Simulation summary

[DFT-HSE06] ZnAg₃ in I4/mmm: cell volume per atom = 16.9 Å3/atom
[DFT-r2SCAN] ZnCuGe in F4̄3m: ρ_calc = 7.179 g/cm3, ⟨d_NN⟩ = 2.474 Å, cell parameter a = 5.713 Å, mean distance d_avg of the 8 nearest atoms from the Cu site = 2.474 Å
[PET-OMAD-S (machine-learned potential)] In₃Ti in I4/mmm: lowest optical phonon frequency at Γ (imaginary shown as negative) = 83.37 cm^-1
[DFT-HSE06] MoSi₂C₃ in P6₃mc: elastic stiffness coefficient c33 = 520.9 GPa, elastic stiffness coefficient c44 = 112.3 GPa, ν (Hill average) = 0.247, aggregate compressional wave velocity V_P = 9.509 km s⁻¹, speed of sound (shear waves, polycrystal) = 5.514 km s⁻¹, θ_D from elastic constants = 817.6 K
[DFT-r2SCAN] bismuth oxyselenide in I4/mmm: lowest optical phonon frequency at Γ (imaginary shown as negative) = 20.15 cm^-1
[DFT (LDA)] TaHfWMo in P4mm, on the lattice of TaNbWMo: calculated band gap = 0.00 eV
[DFT-r2SCAN] GaSc₃YN₅ in R3m: cell parameter a = 3.217 Å, c lattice constant = 38.84 Å, ρ_calc = 5.202 g/cm3, ⟨d_NN⟩ = 2.245 Å
[DFT-HSE06] V4MgC2Sb in P-6m2: average DOS within approximately ±0.2 eV of the Fermi level = 0.494 states/eV per atom